Simulation summary

crystal & space group & system & functional & remark & result \\
\hline
monoclinic HfO$_2$ & - & S–Nb complex (S$_\text{O}$–Nb$_\text{Hf}$), charge -1, spin 1, on the O site with 3 Hf at a mean 2.08 Å, about C1 symmetry, nucleus: Nb with 6 O at 2.16 to 2.25 Å and 1 S at 2.34 Å, part of the defect and with the most spin & HSE & - & local spin population from Voronoi analysis 1.444 electrons; integrated s spin density inside the atomic PAW sphere 0.010 electrons; integrated p spin density inside the atomic PAW sphere 0.014 electrons; d-orbital spin population in the atom's PAW sphere 1.367 electrons \\
monoclinic ZrO$_2$ & - & Hf–C complex (Hf$_\text{Zr}$–C$_\text{O}$), charge state -1, total spin 1/2, O site with CN = 4 (avg. O–Zr 2.21 Å), point group ≈ C1 & HSE & this charge is never the stable one & integrated spin density summed over all C sites 0.69 electrons; integrated spin density summed over all Hf sites 0.00 electrons; integrated spin density summed over all O sites 0.17 electrons; integrated spin density summed over all Zr sites 0.13 electrons \\
amorphous In-Zn mixed oxide with a molar In-to-Zn ratio of 1:2 & - & O atom (bonded to 2 In and 2 Zn; 3.45 Å from the defect) at interstitial H (charge +1; as a hydroxyl; nearest metals Zn at 2.2 Å, Zn at 2.5 Å, In at 2.6 Å, In at 2.6 Å and In at 2.8 Å) & HSE06 on r2SCAN geometries & such values missed their lab check; a learned potential made the glass & C_Q (e²qQ/h) of ¹⁷O 2.95 MHz \\
Rh(MeCp)(chd) adsorbed on Rh(100) & - & chd: 1,3-cyclohexadiene & rev-vdW-DF2 & an adsorbed state has a lower form, perhaps behind a barrier & change in zero-point vibrational energy (ZPVE) upon adsorption -0.11 eV; net adsorbate charge (Bader partitioning of the electron density) 0.12 e; work function change upon adsorption at one adsorbate per 1.82 nm² -1.43 eV; harmonic ν$_{max}$ of the adsorbate 3107 cm^-1 \\
rutile SnO2 & P42/mnm & W on Sn's site, charge +1, spin 1/2, about D2h symmetry, nucleus: O with 1 W at 1.99 Å and 2 Sn at 2.10 to 2.11 Å, 1.99 Å from the atom with the most spin, mean of 4 alike & r2SCAN on HSE06 geometries & sensitive to the k-mesh; in a test radical the isotropic part was over 25% off the all-electron value & a$_{iso}$(¹⁷O) -2.97 MHz; anisotropic ¹⁷O hyperfine coupling constant b (A∥ = a + 2b) -2.60 MHz \\
N in fcc Cu: grain-boundary diffusion, Σ9 (221)[1$\bar{1}$0] symmetric tilt & - & - & GGA-PBEsol & the same calculation in r2SCAN missed its lab check & energy penalty for substitutional occupancy by N relative to its most stable state there 0.46 eV; energy penalty for interstitial occupancy by N relative to its most stable state there 0.00 eV \\
isolated Re atom adsorbed on the bare (10$\bar{1}$0) facet of wurtzite ZnO & - & adsorbed without reacting with the surface & HSE06+D3(BJ)//r2SCAN+rVV10 & the same calculation in r2SCAN+rVV10 missed its lab check; rests on an intact structure that is metastable against reacting with the surface & adatom binding energy E$_b$, free-atom reference (positive = bound) 1.97 eV \\
alpha-quartz SiO2 & P3221 & Al on Si's site next to C on Si's site, in its lowest form at each charge & HSE & not checked against measurements & relaxation volume in charge state +1 with the Fermi level at the valence band maximum -3.2 Å^3; Ω$_{rel}$ for q = +1 with E$_F$ at the conduction-band minimum 13.7 Å^3 \\
bare α-Al2O3(0001) & - & band of the antisymmetric deformation of CH3 bonded to Si (mixed with the umbrella of CH3 bonded to N; antisymmetric deformation of CH3 bonded to N; 5 modes per cell) at the reacting site after the step SiMe2(NMe2)2 → SiMe2(NMe2)* + NMe2*, 1.4 nm² cell & r2SCAN+rVV10 & other bonds also changed, which the equation doesn't show; the product may have lower forms & relative contribution of the named vibration to the band 63 % \\
amorphous Ga-Zn mixed oxide with a molar Ga-to-Zn ratio of 1:2 & - & O atom (of those within 4 Å) whose 1s level changes most at an O vacancy (charge +2) & r²SCAN & such values missed their lab check; a learned potential made the glass; most sites include a lasting rearrangement of the glass & mean absolute ¹⁷O NQCC (C_Q) for the 6 sites with a first coordination shell of 1 Ga and 2 Zn 4.99 MHz; mean absolute ¹⁷O NQCC (C_Q) for the 10 sites with a first coordination shell of 1 Ga and 3 Zn 3.14 MHz \\
zircon-type HfSiO$_4$ & - & Co substitutional on Hf (Co$_\text{Hf}$), charge -1, spin 2, about C2v symmetry, nucleus: Si with 4 O at 1.63 to 1.64 Å, 3.61 Å from the atom with the most spin, mean of 2 alike & DD-PBE0 on HSE06 geometries & the isotropic part lacks core polarization & isotropic part of the ²⁹Si hyperfine tensor -3.34 MHz; b(²⁹Si) (A∥ = a + 2b) -0.79 MHz \\
non-crystalline In–Ga–Zn oxide with [In]:[Ga]:[Zn] = 5:1:3 & - & O atom (bonded to 2 In and 1 Zn at 1.96 to 2.09 Å), pristine structure from quench run 6 & r2SCAN with semicore states & such values missed their lab check; a learned potential made the glass & C_Q (e²qQ/h) of ¹⁷O 4.17 MHz \\